DFT results

* LiNbRhGa (F-43m): r²SCAN+rVV10 frequency of the softest optical mode at the Brillouin-zone center 193 cm⁻¹, highest zone-centre vibrational frequency including the LO shift 444 cm⁻¹
* hexagonal CaBa2Br6 (P-62m): r²SCAN+rVV10 frequency of the softest optical mode at the Brillouin-zone center 63 cm⁻¹, highest zone-centre vibrational frequency including the LO shift 200 cm⁻¹, average frequency of the IR-active modes 91 cm⁻¹
* orthorhombic ordered K0.5Li0.5F (Pbca): r²SCAN+rVV10 frequency of the softest optical mode at the Brillouin-zone center 9 cm⁻¹, highest zone-centre vibrational frequency including the LO shift 635 cm⁻¹
* monoclinic ZrNa2Se3 (C2/m): r²SCAN+rVV10 frequency of the softest optical mode at the Brillouin-zone center 65 cm⁻¹, highest zone-centre vibrational frequency including the LO shift 263 cm⁻¹
* chalcopyrite In0.5Ga0.5P: r²SCAN+rVV10 frequency of the softest optical mode at the Brillouin-zone center 80 cm⁻¹, highest zone-centre vibrational frequency including the LO shift 390 cm⁻¹
* monoclinic BiRb2Cl3F2 (P21/m): r²SCAN+rVV10 frequency of the softest optical mode at the Brillouin-zone center 18 cm⁻¹, highest zone-centre vibrational frequency including the LO shift 406 cm⁻¹
* cubic Hg2MgSr (Fm-3m): DFT (r2SCAN) frequency of the softest optical mode at the Brillouin-zone center 53 cm⁻¹, highest zone-centre vibrational wavenumber excluding the longitudinal-optical (LO) shift 150 cm⁻¹
* tetragonal thorium nitride bromide (ThNBr) (P4/nmm): r²SCAN+rVV10 frequency of the softest optical mode at the Brillouin-zone center 79 cm⁻¹, highest zone-centre vibrational frequency including the LO shift 630 cm⁻¹, smallest eigenvalue of the total (electronic + ionic) static dielectric tensor 11.19
* rhombohedral phosphorus triiodide (PI3) (R-3): r²SCAN+rVV10 frequency of the softest optical mode at the Brillouin-zone center 35 cm⁻¹, highest zone-centre vibrational frequency including the LO shift 313 cm⁻¹, average frequency of the IR-active modes 117 cm⁻¹
* KCuTe (P63/mmc): r²SCAN+rVV10 frequency of the softest optical mode at the Brillouin-zone center 45 cm⁻¹, highest zone-centre vibrational frequency including the LO shift 194 cm⁻¹
* rhombohedral yttrium iodide (YI3) (R-3): r²SCAN+rVV10 frequency of the softest optical mode at the Brillouin-zone center 38 cm⁻¹, highest zone-centre vibrational frequency including the LO shift 208 cm⁻¹, smallest eigenvalue of the total (electronic + ionic) static dielectric tensor 4.55
* TlAgI2 (I4/mcm): r²SCAN+rVV10 frequency of the softest optical mode at the Brillouin-zone center 23 cm⁻¹, highest zone-centre vibrational frequency including the LO shift 133 cm⁻¹
* gamma-copper(I) chloride: r²SCAN+rVV10 frequency of the softest optical mode at the Brillouin-zone center 167 cm⁻¹, highest zone-centre vibrational frequency including the LO shift 202 cm⁻¹, average frequency of the IR-active modes 167 cm⁻¹
* CdBrF (P4/nmm): r²SCAN+rVV10 frequency of the softest optical mode at the Brillouin-zone center 56 cm⁻¹, highest zone-centre vibrational frequency including the LO shift 410 cm⁻¹, smallest eigenvalue of the total (electronic + ionic) static dielectric tensor 6.17
* dolomite-type CaSnB2O6: r²SCAN+rVV10 frequency of the softest optical mode at the Brillouin-zone center 169 cm⁻¹, highest zone-centre vibrational frequency including the LO shift 1401 cm⁻¹
* RbBr3 (P4/mmm): r²SCAN+rVV10 frequency of the softest optical mode at the Brillouin-zone center 50 cm⁻¹, highest zone-centre vibrational frequency including the LO shift 219 cm⁻¹
* tetragonal Al2Be2Y (I4/mmm): DFT (r2SCAN) frequency of the softest optical mode at the Brillouin-zone center 182 cm⁻¹, highest zone-centre vibrational wavenumber excluding the longitudinal-optical (LO) shift 592 cm⁻¹
* orthorhombic MgBaS2 (Cmc21): r²SCAN+rVV10 frequency of the softest optical mode at the Brillouin-zone center 54 cm⁻¹, highest zone-centre vibrational frequency including the LO shift 444 cm⁻¹, average frequency of the IR-active modes 73 cm⁻¹
* tetragonal BaK2Br4 (I-42d): r²SCAN+rVV10 frequency of the softest optical mode at the Brillouin-zone center 49 cm⁻¹, highest zone-centre vibrational frequency including the LO shift 166 cm⁻¹, average frequency of the IR-active modes 90 cm⁻¹
* B2 CuZr: DFT (r2SCAN) frequency of the softest optical mode at the Brillouin-zone center 157 cm⁻¹, highest zone-centre vibrational wavenumber excluding the longitudinal-optical (LO) shift 157 cm⁻¹
* tetragonal Pb2CsCl5 (I4/mcm): r²SCAN+rVV10 frequency of the softest optical mode at the Brillouin-zone center 32 cm⁻¹, highest zone-centre vibrational frequency including the LO shift 221 cm⁻¹
* triclinic HgSbS3 (P-1): r²SCAN+rVV10 frequency of the softest optical mode at the Brillouin-zone center 20 cm⁻¹, highest zone-centre vibrational frequency including the LO shift 492 cm⁻¹
* NaLi4I5 (Cmc21): r²SCAN+rVV10 frequency of the softest optical mode at the Brillouin-zone center 26 cm⁻¹, highest zone-centre vibrational frequency including the LO shift 330 cm⁻¹
* monoclinic TiLuO3I (C2/m): r²SCAN+rVV10 frequency of the softest optical mode at the Brillouin-zone center 52 cm⁻¹, highest zone-centre vibrational frequency including the LO shift 828 cm⁻¹, smallest eigenvalue of the total (electronic + ionic) static dielectric tensor 6.91